Calculated properties

## LaCuAs [P63/mmc], on the lattice of LaAgAs
GGA-PBEsol results
lowest optical phonon at the zone centre (negative if imaginary): 83.86 cm⁻¹

## K2Rb2SeS [Pmn2_1], biaxially strained by +0.5% in the (010) plane
r²SCAN results
lowest optical phonon at the zone centre (negative if imaginary): 46.13 cm⁻¹
mean electronic relative permittivity: 3.329
long-wavelength refractive index (mean over directions): 1.824

## GaAlZn2Ag2Te6 [P1], pressure: 6 GPa
PET-MAD-S 1.6 (machine-learned potential) results
lowest optical phonon at the zone centre (negative if imaginary): 21.94 cm⁻¹

## AuAgS [P2_1/m], (100) biaxial strain, ε∥ = +2%, ε⊥ = 0
SevenNet-l3i5+D3(BJ) (machine-learned potential) results
lowest optical phonon at the zone centre (negative if imaginary): 23.18 cm⁻¹

## Pb2Ge3C [Cm], pressure: 6 GPa
MACE-MPA-0 (machine-learned potential) results
lowest optical phonon at the zone centre (negative if imaginary): 34.50 cm⁻¹

## Ca4SeTe3 [Cmmm]
SevenNet-l3i5 (machine-learned potential) results
lowest optical phonon at the zone centre (negative if imaginary): 48.89 cm⁻¹

## Hf3S2Se3Te [P3m1], -0.8% biaxial strain in the (0001) plane
rVV10 results
lowest optical phonon at the zone centre (negative if imaginary): 17.61 cm⁻¹

## MgZn4SeTe4 [Imm2]
r²SCAN results
lowest optical phonon at the zone centre (negative if imaginary): 38.91 cm⁻¹
mean lattice thermal conductivity at 300 K: 8.812 W/(m K)
mean lattice thermal conductivity at 300 K with a single isotope of each element: 9.106 W/(m K)

## HgCd3SeTe3 [R3m]
DFT-LDA results
lowest optical phonon at the zone centre (negative if imaginary): 18.91 cm⁻¹

## Al4Ni5Ta [P4/mmm]
PET-OMat-S (machine-learned potential) results
lowest optical phonon at the zone centre (negative if imaginary): 76.21 cm⁻¹

## SnGaAlI6 [R3], uniaxial strain ε = +0.5% along [1-100]
rVV10 results
lowest optical phonon at the zone centre (negative if imaginary): 26.12 cm⁻¹

## Cu2CdSnSeTe3 [Cm]
HSE results
lowest optical phonon at the zone centre (negative if imaginary): 45.39 cm⁻¹